We ran DFT-r2SCAN on a sheet of Ca2HgI4 in R-3m (1 layer) and found that its ionization energy is 6.3 eV.
When LaInO3(010) in P2_1/m (6.1 Å film) is calculated with DFT-r2SCAN, the ionization energy is 5.3 eV.